Within HSE, the (Al<sub>Hf</sub>–V<sub>O</sub>) defect complex in monoclinic hafnium dioxide (most stable configuration of each charge state) (remark: the supercell may bias an open shell's anisotropy; not checked against measurements) is found to have a lowest eigenvalue of the elastic dipole tensor in charge state 0 (positive for lattice expansion) of -11.1 eV, an intermediate principal elastic dipole component, charge 0 (sign convention: positive = expansive) of -5.6 eV and an elastic dipole tensor, max. principal value (q = 0, > 0 for expansion) of -0.4 eV.
Within GGA-PBEsol, the point defect N<sub>i</sub> in gallium(III) arsenide (in the most stable geometry along its diffusion pathway) (remark: the same calculation in r2SCAN missed its lab check) is found to have a lowest eigenvalue of the elastic dipole tensor in charge state 0 (positive for lattice expansion) of -2.9 eV, an intermediate principal elastic dipole component, charge 0 (sign convention: positive = expansive) of 6.1 eV and an elastic dipole tensor, max. principal value (q = 0, > 0 for expansion) of 10.7 eV.
The point defect Sn<sub>i</sub> in zinc-blende Si<sub>0.5</sub>Ge<sub>0.5</sub> (F-43m) (atomically ordered alloy, minimum-energy site along the migration pathway) was studied in GGA-PBEsol (remark: a rival form or path lies close; not checked against measurements), where its lowest eigenvalue of the elastic dipole tensor in charge state 0 (positive for lattice expansion) equals 9.9 eV, its intermediate principal elastic dipole component, charge 0 (sign convention: positive = expansive) equals 11.7 eV and its elastic dipole tensor, max. principal value (q = 0, > 0 for expansion) equals 17.8 eV.
The point defect Ga<sub>i</sub> in carbon (Fd-3m) (in the most stable geometry along its diffusion pathway) was studied in r²SCAN (remark: a rival form or path lies close; this method missed its lab check), where its lowest of the three principal elastic dipole components, charge +1, Fermi level pinned to the VBM (positive = lattice dilation) equals 35.6 eV, its median eigenvalue of P<sub>ij</sub> for q = +1 and E<sub>F</sub> = E<sub>v</sub> (positive = lattice expansion) equals 52.8 eV and its maximum eigenvalue of the elastic dipole tensor P<sub>ij</sub> for q = +1 and E<sub>F</sub> = E<sub>VBM</sub> (positive = expansive) equals 84.5 eV.
The point defect Na<sub>i</sub> in monoclinic gallia (in the most stable geometry along its diffusion pathway) was studied in r²SCAN (remark: not checked against measurements), where its lowest of the three principal elastic dipole components, charge +1, Fermi level pinned to the VBM (positive = lattice dilation) equals 3.3 eV, its median eigenvalue of P<sub>ij</sub> for q = +1 and E<sub>F</sub> = E<sub>v</sub> (positive = lattice expansion) equals 13.2 eV and its maximum eigenvalue of the elastic dipole tensor P<sub>ij</sub> for q = +1 and E<sub>F</sub> = E<sub>VBM</sub> (positive = expansive) equals 18.2 eV.
Within r²SCAN, the point defect O<sub>Si</sub> in elemental silicon (most stable configuration of each charge state) is found to have a lowest of the three principal elastic dipole components, charge -1, Fermi level pinned to the VBM (positive = lattice dilation) of -16.3 eV, a median eigenvalue of P<sub>ij</sub> for q = -1 and E<sub>F</sub> = E<sub>v</sub> (positive = lattice expansion) of -5.3 eV and a maximum eigenvalue of the elastic dipole tensor P<sub>ij</sub> for q = -1 and E<sub>F</sub> = E<sub>VBM</sub> (positive = expansive) of 1.3 eV.
Within r²SCAN, Cu on Zn's site next to Li on Zn's site in wurtzite ZnO (P63mc) (in its lowest form at each charge) (remark: not checked against measurements) is found to have a lowest of the three principal elastic dipole components, charge -1, Fermi level pinned to the VBM (positive = lattice dilation) of -6.1 eV, a median eigenvalue of P<sub>ij</sub> for q = -1 and E<sub>F</sub> = E<sub>v</sub> (positive = lattice expansion) of -4.0 eV and a maximum eigenvalue of the elastic dipole tensor P<sub>ij</sub> for q = -1 and E<sub>F</sub> = E<sub>VBM</sub> (positive = expansive) of -2.7 eV.
Within HSE, the point defect Ge<sub>Al</sub> in aluminium nitride (most stable configuration of each charge state) (remark: not checked against measurements) is found to have a lowest of the three principal elastic dipole components, charge +1, Fermi level pinned to the VBM (positive = lattice dilation) of -3.1 eV, a median eigenvalue of P<sub>ij</sub> for q = +1 and E<sub>F</sub> = E<sub>v</sub> (positive = lattice expansion) of -3.1 eV and a maximum eigenvalue of the elastic dipole tensor P<sub>ij</sub> for q = +1 and E<sub>F</sub> = E<sub>VBM</sub> (positive = expansive) of 7.1 eV.
A vacancy of N in BN (F-43m) (in its lowest form at each charge) was studied in r²SCAN (remark: not checked against measurements), where its lowest of the three principal elastic dipole components, charge -1, Fermi level pinned to the VBM (positive = lattice dilation) equals -12.8 eV, its median eigenvalue of P<sub>ij</sub> for q = -1 and E<sub>F</sub> = E<sub>v</sub> (positive = lattice expansion) equals -12.8 eV and its maximum eigenvalue of the elastic dipole tensor P<sub>ij</sub> for q = -1 and E<sub>F</sub> = E<sub>VBM</sub> (positive = expansive) equals 19.2 eV.
Within HSE, the point defect Li<sub>Zn</sub> in indium gallium zinc oxide (P2/m) (ordered cation sublattice, most stable configuration taken separately for each charge state) (remark: the supercell may bias an open shell's anisotropy; not checked against measurements) is found to have a lowest eigenvalue of the elastic dipole tensor in charge state 0 (positive for lattice expansion) of -2.1 eV, an intermediate principal elastic dipole component, charge 0 (sign convention: positive = expansive) of -0.7 eV and an elastic dipole tensor, max. principal value (q = 0, > 0 for expansion) of 0.9 eV.
Within HSE, the (As<sub>N</sub>–V<sub>N</sub>) defect complex in gallium(III) nitride (most stable configuration of each charge state) (remark: not checked against measurements) is found to have a lowest of the three principal elastic dipole components, charge +1, Fermi level pinned to the VBM (positive = lattice dilation) of 15.8 eV, a median eigenvalue of P<sub>ij</sub> for q = +1 and E<sub>F</sub> = E<sub>v</sub> (positive = lattice expansion) of 22.1 eV and a maximum eigenvalue of the elastic dipole tensor P<sub>ij</sub> for q = +1 and E<sub>F</sub> = E<sub>VBM</sub> (positive = expansive) of 23.0 eV.
The point defect Na<sub>i</sub> in hexagonal lanthanum(III) oxide (in the most stable geometry along its diffusion pathway) was studied in GGA-PBEsol (remark: not checked against measurements), where its lowest of the three principal elastic dipole components, charge +1, Fermi level pinned to the VBM (positive = lattice dilation) equals 4.4 eV, its median eigenvalue of P<sub>ij</sub> for q = +1 and E<sub>F</sub> = E<sub>v</sub> (positive = lattice expansion) equals 5.1 eV and its maximum eigenvalue of the elastic dipole tensor P<sub>ij</sub> for q = +1 and E<sub>F</sub> = E<sub>VBM</sub> (positive = expansive) equals 5.1 eV.
The (V<sub>O</sub>–V<sub>Y</sub>) defect complex in C-type yttrium(III) oxide (most stable configuration of each charge state) was studied in DD-r²SCAN (remark: not checked against measurements), where its lowest of the three principal elastic dipole components, charge -1, Fermi level pinned to the VBM (positive = lattice dilation) equals -0.5 eV, its median eigenvalue of P<sub>ij</sub> for q = -1 and E<sub>F</sub> = E<sub>v</sub> (positive = lattice expansion) equals 10.1 eV and its maximum eigenvalue of the elastic dipole tensor P<sub>ij</sub> for q = -1 and E<sub>F</sub> = E<sub>VBM</sub> (positive = expansive) equals 11.2 eV.
The point defect Ti<sub>Sn</sub> in tetragonal rutile stannic oxide (most stable configuration of each charge state) was studied in HSEsol (remark: not checked against measurements), where its lowest eigenvalue of the elastic dipole tensor in charge state 0 (positive for lattice expansion) equals -9.7 eV, its intermediate principal elastic dipole component, charge 0 (sign convention: positive = expansive) equals -6.7 eV and its elastic dipole tensor, max. principal value (q = 0, > 0 for expansion) equals -5.9 eV.
Within DD-r²SCAN, Nb on Si's site in β-Si3N4 (P63/m) (in its lowest form at each charge) (remark: the supercell may bias an open shell's anisotropy; not checked against measurements) is found to have a lowest of the three principal elastic dipole components, charge -1, Fermi level pinned to the VBM (positive = lattice dilation) of 10.7 eV, a median eigenvalue of P<sub>ij</sub> for q = -1 and E<sub>F</sub> = E<sub>v</sub> (positive = lattice expansion) of 24.7 eV and a maximum eigenvalue of the elastic dipole tensor P<sub>ij</sub> for q = -1 and E<sub>F</sub> = E<sub>VBM</sub> (positive = expansive) of 25.9 eV.
B on Si's site in Si2N2O (Cmc21) (in its lowest form at each charge) was studied in DD-r²SCAN (remark: the supercell may bias an open shell's anisotropy; not checked against measurements), where its lowest eigenvalue of the elastic dipole tensor in charge state 0 (positive for lattice expansion) equals -9.9 eV, its intermediate principal elastic dipole component, charge 0 (sign convention: positive = expansive) equals -7.4 eV and its elastic dipole tensor, max. principal value (q = 0, > 0 for expansion) equals -6.6 eV.
The point defect Co<sub>Ge</sub> in rutile germanium oxide (P4<sub>2</sub>/mnm) (most stable configuration of each charge state) was studied in HSE (remark: the supercell may bias an open shell's anisotropy; not checked against measurements), where its lowest of the three principal elastic dipole components, charge -2, Fermi level pinned to the VBM (positive = lattice dilation) equals 7.1 eV, its median eigenvalue of P<sub>ij</sub> for q = -2 and E<sub>F</sub> = E<sub>v</sub> (positive = lattice expansion) equals 14.4 eV and its maximum eigenvalue of the elastic dipole tensor P<sub>ij</sub> for q = -2 and E<sub>F</sub> = E<sub>VBM</sub> (positive = expansive) equals 15.1 eV.
Within r²SCAN, the point defect Ni<sub>Si</sub> in 4H-carborundum (most stable configuration of each charge state) (remark: not checked against measurements) is found to have a lowest of the three principal elastic dipole components, charge -2, Fermi level pinned to the VBM (positive = lattice dilation) of 1.3 eV, a median eigenvalue of P<sub>ij</sub> for q = -2 and E<sub>F</sub> = E<sub>v</sub> (positive = lattice expansion) of 1.3 eV and a maximum eigenvalue of the elastic dipole tensor P<sub>ij</sub> for q = -2 and E<sub>F</sub> = E<sub>VBM</sub> (positive = expansive) of 14.7 eV.
The point defect P<sub>Al</sub> in L12 scandium trialuminide was studied in GGA-PBEsol (remark: not checked against measurements), where its algebraically smallest eigenvalue of P<sub>ij</sub>, the elastic dipole tensor (positive if the crystal expands) equals -3.4 eV, its intermediate principal elastic dipole component (sign convention: positive = expansive) equals -3.4 eV and its largest principal value of the elastic dipole tensor (positive for lattice expansion) equals 1.3 eV.
Within r²SCAN, the point defect F<sub>i</sub> in hafnium orthosilicate (I4<sub>1</sub>/amd) (in the most stable geometry along its diffusion pathway) (remark: a rival form or path lies close; not checked against measurements) is found to have a lowest of the three principal elastic dipole components, charge +1, Fermi level pinned to the VBM (positive = lattice dilation) of 3.7 eV, a median eigenvalue of P<sub>ij</sub> for q = +1 and E<sub>F</sub> = E<sub>v</sub> (positive = lattice expansion) of 16.1 eV and a maximum eigenvalue of the elastic dipole tensor P<sub>ij</sub> for q = +1 and E<sub>F</sub> = E<sub>VBM</sub> (positive = expansive) of 19.7 eV.
Within DD-r²SCAN, the point defect Au<sub>Al</sub> in sapphire (aluminium oxide) (most stable configuration of each charge state) (remark: the supercell may bias an open shell's anisotropy; not checked against measurements) is found to have a lowest eigenvalue of the elastic dipole tensor in charge state 0 (positive for lattice expansion) of 16.7 eV, an intermediate principal elastic dipole component, charge 0 (sign convention: positive = expansive) of 19.4 eV and an elastic dipole tensor, max. principal value (q = 0, > 0 for expansion) of 19.4 eV.
Mg on Al's site in rhombohedral LaAlO3 (R-3c) (in its lowest form at each charge) was studied in DD-r²SCAN (remark: rough, as the host's stress is far from linear; not checked against measurements), where its lowest of the three principal elastic dipole components, charge -1, Fermi level pinned to the VBM (positive = lattice dilation) equals 8.7 eV, its median eigenvalue of P<sub>ij</sub> for q = -1 and E<sub>F</sub> = E<sub>v</sub> (positive = lattice expansion) equals 9.6 eV and its maximum eigenvalue of the elastic dipole tensor P<sub>ij</sub> for q = -1 and E<sub>F</sub> = E<sub>VBM</sub> (positive = expansive) equals 9.6 eV.
Within DD-r²SCAN, the (V<sub>Zr</sub>–H<sub>i</sub>) defect complex in m-zirconium oxide (most stable configuration of each charge state) (remark: not checked against measurements) is found to have a lowest of the three principal elastic dipole components, charge -3, Fermi level pinned to the VBM (positive = lattice dilation) of 2.4 eV, a median eigenvalue of P<sub>ij</sub> for q = -3 and E<sub>F</sub> = E<sub>v</sub> (positive = lattice expansion) of 4.1 eV and a maximum eigenvalue of the elastic dipole tensor P<sub>ij</sub> for q = -3 and E<sub>F</sub> = E<sub>VBM</sub> (positive = expansive) of 16.8 eV.
Within DD-r²SCAN, a vacancy of O next to a vacancy of O in HfZrO4 (Pc) (an ordered alloy, in its lowest form at each charge) (remark: not checked against measurements) is found to have a lowest of the three principal elastic dipole components, charge -2, Fermi level pinned to the VBM (positive = lattice dilation) of -10.1 eV, a median eigenvalue of P<sub>ij</sub> for q = -2 and E<sub>F</sub> = E<sub>v</sub> (positive = lattice expansion) of 5.5 eV and a maximum eigenvalue of the elastic dipole tensor P<sub>ij</sub> for q = -2 and E<sub>F</sub> = E<sub>VBM</sub> (positive = expansive) of 6.5 eV.
Within HSE, the point defect H<sub>i</sub> in quartz (silicon dioxide) (P3<sub>2</sub>21) (most stable configuration of each charge state) (remark: not checked against measurements) is found to have a lowest of the three principal elastic dipole components, charge +1, Fermi level pinned to the VBM (positive = lattice dilation) of -1.3 eV, a median eigenvalue of P<sub>ij</sub> for q = +1 and E<sub>F</sub> = E<sub>v</sub> (positive = lattice expansion) of 0.2 eV and a maximum eigenvalue of the elastic dipole tensor P<sub>ij</sub> for q = +1 and E<sub>F</sub> = E<sub>VBM</sub> (positive = expansive) of 0.4 eV.
Interstitial P in cubic BAs (F-43m) (in the lowest form on its migration path) was studied in GGA-PBEsol (remark: not checked against measurements), where its lowest of the three principal elastic dipole components, charge -1, Fermi level pinned to the VBM (positive = lattice dilation) equals 10.2 eV, its median eigenvalue of P<sub>ij</sub> for q = -1 and E<sub>F</sub> = E<sub>v</sub> (positive = lattice expansion) equals 12.6 eV and its maximum eigenvalue of the elastic dipole tensor P<sub>ij</sub> for q = -1 and E<sub>F</sub> = E<sub>VBM</sub> (positive = expansive) equals 32.6 eV.
Within HSE, the point defect Mg<sub>i</sub> in zirconium orthosilicate (I4<sub>1</sub>/amd) (in the most stable geometry along its diffusion pathway) (remark: not checked against measurements) is found to have a lowest of the three principal elastic dipole components, charge +2, Fermi level pinned to the VBM (positive = lattice dilation) of 6.1 eV, a median eigenvalue of P<sub>ij</sub> for q = +2 and E<sub>F</sub> = E<sub>v</sub> (positive = lattice expansion) of 9.6 eV and a maximum eigenvalue of the elastic dipole tensor P<sub>ij</sub> for q = +2 and E<sub>F</sub> = E<sub>VBM</sub> (positive = expansive) of 17.7 eV.
Within DD-r²SCAN, the point defect Hg<sub>Mg</sub> in magnesia (most stable configuration of each charge state) (remark: the supercell may bias an open shell's anisotropy; not checked against measurements) is found to have a lowest of the three principal elastic dipole components, charge +1, Fermi level pinned to the VBM (positive = lattice dilation) of 9.1 eV, a median eigenvalue of P<sub>ij</sub> for q = +1 and E<sub>F</sub> = E<sub>v</sub> (positive = lattice expansion) of 9.1 eV and a maximum eigenvalue of the elastic dipole tensor P<sub>ij</sub> for q = +1 and E<sub>F</sub> = E<sub>VBM</sub> (positive = expansive) of 16.9 eV.
Within RPBE, the (In<sub>Ti</sub>–V<sub>Ti</sub>) defect complex in C54 titanium disilicide (in the most stable geometry along its diffusion pathway) (remark: a rival form or path lies close; not checked against measurements) is found to have an algebraically smallest eigenvalue of P<sub>ij</sub>, the elastic dipole tensor (positive if the crystal expands) of 1.3 eV, an intermediate principal elastic dipole component (sign convention: positive = expansive) of 8.5 eV and a largest principal value of the elastic dipole tensor (positive for lattice expansion) of 11.1 eV.
The (V<sub>Ca</sub>–H<sub>i</sub>) defect complex in calcium difluoride (Fm-3m) (most stable configuration of each charge state) was studied in r²SCAN (remark: the supercell may bias an open shell's anisotropy; not checked against measurements), where its lowest eigenvalue of the elastic dipole tensor in charge state 0 (positive for lattice expansion) equals -3.5 eV, its intermediate principal elastic dipole component, charge 0 (sign convention: positive = expansive) equals 4.8 eV and its elastic dipole tensor, max. principal value (q = 0, > 0 for expansion) equals 5.0 eV.